| Compound | Symmetry | System | Theory | Remark | Valence band maximum below the vacuum level [eV] |
|---|---|---|---|---|---|
| Rb$_{2}$KAlF$_{6}$(1 1 1) | Fm-3m, cubic | - | DFT-r2SCAN | - | 5.8 |
| K3TbCl6 | P21/c | (10-2) facet | DFT-r2SCAN | 4f levels left out | 6.5 |